Calculated properties

With PBEsol ΔSCF on HSE06 geometries, we obtain for a Si atom (bonded to 4 O at 1.57 to 1.77 Å; 2.8 Å from the defect's centre; 4.6 Å into the amorphous SiO2 from the interface) at an O vacancy (charge +2; 3.2 Å into the amorphous SiO2 from the interface) in a stack of amorphous SiO2 on amorphous InGaZnO4 (remark: atoms' shifts narrowly missed their lab check; one small model of the interface; includes a wider rearrangement of the stack; atoms move off their sites; the frozen core made Si's shifts 12% too large in test molecules) a total minus initial-state Si 2p BE shift, both measured from the mean line inside the amorphous SiO2 with the defect absent of -0.19 eV.